| formula | space group | theory | calculated smallest direct gap [eV] |
|---|---|---|---|
| YSiO | R-3m | HSE | 1.542 |